DFT results

Crystal, Space group, System, Method, Remark, ⁵¹V isotropic HFCC [MHz], Axial anisotropy (A_∥ − A_iso)/2 of the ⁵¹V hyperfine tensor [MHz]
diamond cubic Si, Fd-3m, "interstitial vanadium (V, which isn't a vacancy), charge +2, spin 3/2, about Td symmetry, nucleus: V with 10 Si at 2.47 to 2.76 Å, part of the defect and with the most spin", HSE06 hybrid DFT, "transition-metal guests' couplings missed their lab check; the orbital term is left out, and may be large", -64.7, 0.00